DFT results

formula	symmetry	case	theory	remark	result
Ag1 Cu2 Ni1	R-3m, no. 166	-	r2SCAN	-	θ_D from elastic constants 335.4 K
rutile VO2(1 0 0)	P42/mnm, no. 136	6.8 Å film	r2SCAN	-	average nearest-neighbour interatomic distance 1.831 Å; film thickness (nucleus to nucleus) 6.455 Å; smallest interatomic separation 1.773 Å
Ba4 P1 Sn1(1 0 1)	P4/mmm, no. 123	9.1 Å film	PBEsol	-	surface energy γ 0.36 J m⁻²
Nb5 Te4(1 1 0)	I4/m, no. 87	21.8 Å film	SOGGA	doubtful: it includes the strain energy of another functional's geometry	surface energy γ 0.57 J m⁻²